{"compound": "cubic BST50", "space_group": "Fm-3m", "system": "+1.5% (111) biaxial strain, out-of-plane dimension fixed", "method": "rigid-ion Morse (force field)", "energy relative to the unstrained cell [meV/atom]": 6.972, "mean in-plane stress, positive in tension [GPa]": 5.764}
{"compound": "zinc blende hafnium monocarbide", "system": "+1.2% axial strain in the [111] direction", "method": "rev-vdW-DF2", "energy relative to the unstrained cell [meV/atom]": 1.155, "uniaxial stress, positive in tension [GPa]": 1.987}
{"compound": "ZrPtS4", "space_group": "C2/m", "system": "+1.5% biaxial strain in the (100) plane, other dimensions held", "method": "PBE+D3(BJ)", "energy relative to the unstrained cell [meV/atom]": 3.907, "mean in-plane stress, positive in tension [GPa]": 2.125}
{"compound": "FeNi2", "space_group": "I4/mmm", "system": "+1.6% biaxial strain in the (001) plane", "method": "SevenNet-0 (machine-learned potential)", "energy relative to the unstrained cell [meV/atom]": 1.783, "mean in-plane stress, positive in tension [GPa]": 1.541}
{"compound": "YSc2InN4", "space_group": "Pmm2", "system": "+2% biaxial strain in the (001) plane, other dimensions held", "method": "PET-OMAD-S (machine-learned potential)", "energy relative to the unstrained cell [meV/atom]": 12.88, "mean in-plane stress, positive in tension [GPa]": 8.014}
{"compound": "SiGe", "space_group": "P63mc", "system": "+4.5% shear strain between [11-20] and [1-100]", "method": "PET-OMat-S (machine-learned potential)", "energy relative to the unstrained cell [meV/atom]": 7.001, "shear stress [GPa]": 2.282}
{"compound": "stannite-type CZTSe", "system": "+4.5% (001) biaxial strain, out-of-plane dimension fixed", "method": "MACE-MPA-0 (machine-learned potential)", "energy relative to the unstrained cell [meV/atom]": 31.68, "mean in-plane stress, positive in tension [GPa]": 4.261}
{"compound": "rock-salt RbCl", "space_group": "Fm-3m", "system": "+1.5% biaxial strain in the (001) plane", "method": "PET-MAD-S 1.6 (machine-learned potential)", "energy relative to the unstrained cell [meV/atom]": 2.126, "mean in-plane stress, positive in tension [GPa]": 0.593}